Computed values

tetragonal F2 O1 Se1 Y2 [P4mm] was studied in RPA@r2SCAN (remark: doubtful: the cell and its end members may not have kept one structure), where its formation energy referenced to the P4/nmm phases of YOF and YSeF equals 304.2 meV/atom. Within SevenNet-0 (machine-learned potential), tetragonal F4 O3 Se1 Y4 [I4mm] (remark: doubtful: the cell and its end members may not have kept one structure) is found to have a formation energy referenced to the P4/nmm phases of YOF and YSeF of 192.1 meV/atom.